Computed values

| crystal | symmetry | theory | calculated band-gap energy [eV] |
|---|---|---|---|
| trigonal Rb2SeO3 | P321, no. 150 | hybrid DFT (HSE06) | 5.7 |